Simulation summary

CdZnS2 (space group P-4m2)
functional: DD-r²SCANH with spin-orbit coupling
computed bandgap: 3.04 eV